| crystal | space group | system | theory | remark | result |
|---|---|---|---|---|---|
| α-cristobalite SiO$_{2}$(101) at a single-silanol coverage of 4.9 groups/nm² | - | etch step (*O)3Hf(OH) + HF(g) + H2O(g) → (*O)3HfF + H2O(g) + H2O(g) (HF replacing OH, with H2O as the proton's relay; Hf in place of the reacting Si atom), supercell cross-section 1.63 nm² | rev-vdW-DF2//r²SCAN+rVV10 | not checked against measurements | reaction energy ΔE$_{r}$ (free reactants → free products) -0.47 eV; ΔE$_{rxn}$ from isolated reactants to adsorbed products (before desorption) -1.52 eV; energy cost of releasing both volatile products from the surface into the gas phase 1.05 eV |
| polar orthorhombic (Pca21) ZrO2 | - | (111) film at +1% biaxial strain | r²SCAN+rVV10 | not checked against measurements | mean static dielectric constant at fixed strain 26.1; static dielectric constant normal to the film at fixed strain 25.5; tr(ε$_{∞}$)/3 5.06; long-axis (a) static dielectric constant, strain-clamped 22.0; clamped static relative permittivity along b 28.3; clamped static relative permittivity along the polar axis c 28.1 |
| a-Si$_{3}$N$_{4}$ surface bearing 4.3 NH$_{2}$ groups and 4.3 NH groups per nm² | - | Hf(NO3)4 adsorbed on a full inhibitor layer of acetylacetone (enol) (bound by Hacac + NH2* → C5H7O2* + NH3; 3.4 per nm²), less one molecule per cell,, simulation cell cross-section 1.16 nm² | optB88-vdW//r²SCAN+rVV10 | not checked against measurements; one patch of a glass that a learned potential made; the slab has a lower form | energy of molecular adsorption, with negative values meaning bound -1.83 eV |
| an isolated pair of neutral Br and Tc atoms | - | lowest electronic state found, relative to the separate atoms | scalar-relativistic r²SCAN | not checked against measurements | E$_{int}$ at R = 0.3 Å 9373.4 eV; E$_{int}$ at R = 0.35 Å 6249.0 eV; E$_{int}$ at R = 0.4 Å 4375.2 eV; E$_{int}$ at R = 0.45 Å 3176.9 eV; E$_{int}$ at R = 0.5 Å 2269.1 eV; E$_{int}$ at R = 0.6 Å 1218.9 eV |
| Ti(CH$_{3}$)(NH$_{2}$)Cl$_{3}$* + H* → Ti(NH$_{2}$)Cl$_{3}$* + CH$_{4}$* on TiN(100) (N/Ti termination) | - | - | r²SCAN+rVV10//rev-vdW-DF2 | this method puts whole depositions too far uphill | ΔE$_{rxn}$ (species adsorbed separately) -1.30 eV |
| COOH(ads) on CoSi$_{2}$(111) with Si termination | - | - | RPBE//rev-vdW-DF2 | the same calculation in rev-vdW-DF2 missed its lab check | formation energy (gas-phase references: H$_{2}$O, CH$_{4}$, H$_{2}$) 2.07 eV |
| SiH2 adsorbed on Ir(111) | - | - | rev-vdW-DF2 | - | shortest interfacial Si–Ir bond, adsorbate Si to surface Ir 2.38 Å; intra-adsorbate Si–H bond length 1.50 Å |
| V_O defect in a TiN(111)–orthorhombic Hf$_{0.5}$Zr$_{0.5}$O$_{2}$–TiN(111) capacitor with 5.6×10¹⁴ cm⁻² of excess oxygen | - | 1.3 Å from the outermost atomic plane of the electrode at interface 2, coordinated by 3 Ti and 1 Zr, 6.3×10¹³ cm⁻² | r²SCAN | one site in one model; the oxide holds a little charge at the Fermi level; only its sign was checked against measurements | shift of the metal/oxide barrier for electrons (positive toward higher effective work function) 0.01 eV |
| monoclinic HfO2 | P21/c | H on O's site, threefold O site, charge +1, no free-carrier scattering, 1e20 defects/cm³, averaged over directions | PBEsol (partly with r²SCAN force constants) + T-matrix and Boltzmann transport | the same calculation in r2SCAN missed its lab check on dopants that give free carriers; the defect's scattering is probably a little low; the host's anharmonic force constants fit less well than usual | lattice contribution to thermal conductivity at 300 K including boundary scattering with L$_{b}$ = 20 nm 5.05 W m⁻¹ K⁻¹; lattice contribution to thermal conductivity at 300 K including boundary scattering with L$_{b}$ = 100 nm 7.84 W m⁻¹ K⁻¹; lattice contribution to thermal conductivity at 300 K including boundary scattering with L$_{b}$ = 1000 nm 10.9 W m⁻¹ K⁻¹ |
| [Co(CHN$_{4}$)(H$_{2}$O)$_{5}$]⁺ cation in water | - | octahedral, quartet, ligand bound by 1 ring N; ligand, in any protonation state: tetrazolate | ωB97M-V/SMD//B3LYP-D4 with no outer waters | - | IAO charge on Co 1.42 e; intrinsic atomic orbital charge on the tetrazolate ligand -0.80 e; mean net charge per inner-sphere water molecule in the intrinsic atomic orbital basis 0.08 e; maximum hydrogen IAO charge 0.436 e; spin population at the Co center 2.79 |
| V_O with 2 added H near the a-Al$_{2}$O$_{3}$/a-InGaZnO$_{4}$ interface | - | d$_{int}$ = 0.4 Å (in a-Al$_{2}$O$_{3}$, from interface #2) | r²SCAN | one site in one model; includes a wider rearrangement of the stack; an unsure charge correction; a lower structure may be missing; the passivant doesn't stay bonded at the defect; not checked against measurements | binding energy, positive = bound, referenced to 2 separate H interstitial atoms 5.2 Å into the amorphous Al$_{2}$O$_{3}$, at E$_{F}$ = E$_{V}$(a-InGaZnO$_{4}$) 0.04 eV; binding energy of 2 H atoms relative to separate interstitials 5.2 Å into amorphous Al$_{2}$O$_{3}$ (positive if bound), Fermi level in the middle of the amorphous InGaZnO$_{4}$ band gap 0.04 eV; binding energy (positive if bound) relative to 2 separate atoms of interstitial H 5.2 Å into the amorphous Al$_{2}$O$_{3}$, Fermi level at the CBM of amorphous InGaZnO$_{4}$ 0.04 eV |
| electron-impact ion-pair formation from gas-phase PH(NH$_{2}$) giving P(NH$_{2}$)⁺ and H⁻ | - | - | PBE0-D3(BJ)//ωB97X-D3(BJ) | not checked against measurements; a structure keeps a stray imaginary mode | thermochemical threshold at 0 K 10.15 eV |
| hydroxylated hexagonal La2O3(0001), with 10.0 OH per nm² | - | (dimethylamino)trimethylsilane adsorbed, 1.20 nm² cell | r²SCAN+rVV10 | the slab has a lower form; the surface has many forms, and lower ones may exist | nearest-neighbour distance from the molecule's N to surface H 1.91 Å; net QTAIM (Bader) charge of the adsorbed species 0.01 e |
| dissociation of adsorbed WCl$_{6}$ into adsorbed WCl$_{5}$ and Cl on W(110) | - | - | optB88-vdW//rev-vdW-DF2 | this method puts whole depositions too far uphill | ΔE$_{rxn}$ (species adsorbed separately) -3.73 eV |
| gaseous SiBr3I | - | name: tribromoiodosilane | binary-encounter-Bethe (BEB) theory on Hartree-Fock orbitals with an ωB97M-V threshold | not checked against measurements | 10 eV total electron ionisation (EI) cross-section 0.0282 Å²; 12 eV total electron ionisation (EI) cross-section 0.924 Å²; 15 eV total electron ionisation (EI) cross-section 3.97 Å²; 20 eV total electron ionisation (EI) cross-section 9.06 Å²; 30 eV total electron ionisation (EI) cross-section 14.9 Å²; 50 eV total electron ionisation (EI) cross-section 18.8 Å² |
| first transition state in the aqueous cleavage of the Si-C bond of Si(OH)3-CH2SiH3 (a cluster model of SiC or SiCO) by F⁻ | - | 1 further explicit water, etchant at 1 mol/L, associative path; at this point: Si-F forms | B3LYP-D4/C-PCM | - | internuclear distance of the scissile Si–C bond to the leaving group 1.863 Å; absolute value of the imaginary frequency 158 cm-1; bond-forming Si–F distance 2.209 Å; angle of the bond being formed to the leaving-group bond 85 deg |
| O$_{2}$ as a molecular interstitial in an amorphous oxide with cation composition Ga:Zn = 2:1 | - | at the edge of a void, where it stays an S = 1 O$_{2}$ molecule at net charge 0, one O with no metal neighbor and the other attached to Zn at 2.49 Å | HSE | a learned potential made the glass; not checked against measurements, and a related check on crystals missed; one site in one model | effective correlation energy U 0.24 eV |
| AlN (aluminium nitride) | - | beryllium substituting for aluminum adjacent to an aluminum vacancy defect, μ$_{tot}$(q = +1) = 1 μB, μ$_{tot}$(q = 0) = 0 μB, q = 0 in a metastable atomic configuration | DD-r²SCAN | the same atoms are lower as another defect; such values missed their lab check | PL band width W(0 K) for electron capture by the +1 state 0.60 eV; 0 K emission peak width (FWHM) for capture of a VBM hole by the 0 charge state 0.50 eV |
| corundum-type gallium sesquioxide | - | carbon in an interstitial position, Δμ$_{i}$ = 0 for all elements, relative to the elemental phases | rev-vdW-DF2 with HSE06 band edges | a lower state may be missing; an unsure finite-size correction; not checked against measurements | formation energy with the Fermi level at midgap 1.54 eV; energetically most favorable charge state, Fermi level halfway between VBM and CBM 4 e |
| hydroxylated α-Al$_{2}$O$_{3}$(0001) termination with 15.3 μ-OH/nm² | - | C atom (in C2H6AlO3; bonded to 3 H and Al) of the adsorbed product of the step O-AlMe2* + O3 → O-AlMe(OOOMe)* (earlier: AlMe3 monomer binds at O-H and loses Me as CH4), coverage 0.73 × 10¹⁴ cm⁻² | r²SCAN ΔSCF on r²SCAN+rVV10 geometries | not checked against measurements; the product may have lower forms | C 1s binding energy shift relative to C bonded to 3 H and Al in gas-phase trimethylaluminum -2.28 eV; ΔBE_initial(C 1s) vs. C bonded to 3 H and Al in AlMe3(g) -1.46 eV; final-state (screening) part of the C 1s shift (relative to C bonded to 3 H and Al in gaseous AlMe3) -0.82 eV |
| SiO$_{2}$ on Si$_{0.5}$Ge$_{0.5}$(001) biaxially strained to the Si lattice constant | - | mean line of the regular O atoms inside the amorphous SiO2 in a stack | PBEsol ΔSCF on HSE06 geometries | one small model of the interface; the alloy is an ordered stand-in | binding energy E$_{b}$ of oxygen 1s electrons from the top of the Si$_{0.5}$Ge$_{0.5}$ valence band, anchored to one experimental line 533.27 eV |
| Zr$_{2}$Si (dizirconium silicide) | I4/mcm | stoichiometric composition | r²SCAN + transition-state theory with r²SCAN vibrations | this method missed its lab check on diffusion in compounds; a lower path may exist | E$_{a}$(D$_{f}$.u., ∥ c, 300 °C) for net transport of whole formula units, non-tracer 5.58 eV; log10 of the mass-transport (not tracer) diffusion coefficient of whole formula units in cm²/s at 100 °C along the c axis -75.4; log10 of the mass-transport (not tracer) diffusion coefficient of whole formula units in cm²/s at 300 °C along the c axis -49.1; log10 of the mass-transport (not tracer) diffusion coefficient of whole formula units in cm²/s at 400 °C along the c axis -41.8; D$_{0}$ for net transport of whole formula units (not tracer), ∥ c 0.9 cm²/s; diffusional activation volume, net transport of stoichiometric formula units rather than tracer, c direction 1.17 atomic volumes |
| nonpolar layered hexagonal AlN with its layers kept flat and 25% of its cation sites taken by In in unbroken chains along c | - | Al$_{36}$In$_{12}$N$_{48}$ supercell, zero stress | r²SCAN+rVV10 | not checked against measurements | energy above the wurtzite phase 359.2 meV per formula unit |
| Al8Mo3 | C2/m | 0.2 at.% excess Mo, cell with β = 101° | PBEsol + transition-state theory with r²SCAN vibrations | the same calculation in r2SCAN missed its lab check on diffusion in compounds; a lower path may exist | E$_{a}$ of the net-transport (non-tracer) diffusivity of Mo along b at 300 °C 2.27 eV; base-10 logarithm of the net-transport diffusion coefficient of molybdenum along [010], as distinct from its tracer value, in cm²/s at 100 °C -35.9; base-10 logarithm of the net-transport diffusion coefficient of molybdenum along [010], as distinct from its tracer value, in cm²/s at 300 °C -25.2; base-10 logarithm of the net-transport diffusion coefficient of molybdenum along [010], as distinct from its tracer value, in cm²/s at 400 °C -22.3 |